Computed values

- clean W(110), reaction [C3H2N2]H* + Hf(NMe2)4 → [C3H2N2]Hf(NMe2)3* + HNMe2 (Hf(NMe2)4 = tetrakis(dimethylamido)hafnium) at a full inhibitor layer of imidazole (bound by imidazole → C3H3N2* + ½ H2; 6.1 per nm²), less one molecule per cell,, 1.48 nm² cell: rev-vdW-DF2//r²SCAN+rVV10 (remark: not checked against measurements) TS energy relative to separated reactants 0.41 eV, activation barrier from the adsorbed state 1.43 eV, energy of the adsorbed products relative to the separated reactants 0.07 eV, energy of the separated products relative to the separated reactants -0.12 eV
- SiOCH model surface of methylated a-SiO2 (2.8 Si-CH3/nm², 1.4 OH/nm²), reaction O-[C3H9Si]* + Co(iPr-amd)2 → O-Co(iPr-amd)* + [C3H9Si]iPr-amd (Co(iPr-amd)2 = bis(N,N'-diisopropylacetamidinato)cobalt) at a full inhibitor layer of (dimethylamino)trimethylsilane (bound by SiMe3(NMe2) + H* → SiC3H9* + C2H7N; 0.7 per nm²), 1.45 nm² cell: ωB97M-V//r²SCAN+rVV10 (remark: not checked against measurements; one patch of a glass that a learned potential made; the slab may have a lower form) TS energy relative to separated reactants 1.11 eV, activation barrier from the adsorbed state 2.10 eV, energy of the adsorbed products relative to the separated reactants 0.10 eV, energy of the separated products relative to the separated reactants 1.20 eV